DFT results

Calculations on a Ga atom (bonded to 4 O; 3.17 Å from the defect) at an O vacancy with two H 2.2 and 4.7 Å away (charge +2; as one H on metal and a hydroxyl; the missing O was bonded to 2 In, 1 Ga and 1 Zn; the metals nearest to the vacant site are Zn at 2.0 Å, Ga at 2.1 Å, In at 2.5 Å, In at 2.9 Å and Ga at 3.2 Å) in amorphous In-Ga-Zn oxide (In:Ga:Zn = 1:2:1) with r2SCAN (remark: not checked against measurements; a learned potential made the glass; without the cell's charged background, about 0.2 eV higher per unit of positive charge; with the core hole its sign may differ) yield an initial-state ΔBE(Ga 1s) vs. the Ga mean in the defect-free film of 0.20 eV and a defect-induced initial-state shift in the Ga 1s binding energy of the same atom of 0.18 eV.
Calculations on a Ga atom (bonded to 4 O; to 5 O without the defect; 2.64 Å from the defect) at interstitial H (charge +1; as a hydroxyl; nearest metals Ga at 2.4 Å, Ga at 2.6 Å, In at 2.8 Å, In at 3.1 Å and Zn at 3.3 Å) in low-density a-InGaZnO₄ (ρ = 5.24 g/cm³) with r2SCAN (remark: not checked against measurements; a learned potential made the glass; includes a lasting rearrangement of the glass; without the cell's charged background, about 0.2 eV higher per unit of positive charge; with the core hole its sign may differ) yield an initial-state ΔBE(Ga 1s) vs. the Ga mean in the defect-free film of -0.17 eV and a defect-induced initial-state shift in the Ga 1s binding energy of the same atom of 0.09 eV.
With r2SCAN, we obtain for a Ga atom (bonded to 4 O; 3.55 Å from the defect) at an O vacancy holding two H (charge +2; as one H on metal and a hydroxyl; the missing O was bonded to 3 Ga; nearest metals Ga at 1.6 Å, Ga at 2.6 Å, Ga at 3.0 Å, Ga at 3.3 Å and Ga at 3.3 Å) in amorphous Ga-Zn-O with Ga:Zn = 5:1 (remark: not checked against measurements; a learned potential made the glass; without the cell's charged background, about 0.2 eV higher per unit of positive charge; with the core hole its sign may differ) an initial-state ΔBE(Ga 1s) vs. the Ga mean in the defect-free film of 0.27 eV and a defect-induced initial-state shift in the Ga 1s binding energy of the same atom of 0.17 eV.
Calculations on a Ga atom (bonded to 5 O; to 6 O without the defect; 2.48 Å from the defect) at an O vacancy (charge 0; the missing O was bonded to 3 Ga; nearest metals Ga at 1.5 Å, Ga at 1.7 Å, Ga at 2.5 Å, Ga at 3.3 Å and Ga at 3.5 Å) in amorphous mixed oxide of indium, gallium and zinc in the atomic proportions 1:4:1 with r2SCAN (remark: not checked against measurements; a learned potential made the glass; with the core hole its sign may differ) yield an initial-state ΔBE(Ga 1s) vs. the Ga mean in the defect-free film of 0.05 eV and a defect-induced initial-state shift in the Ga 1s binding energy of the same atom of 0.06 eV.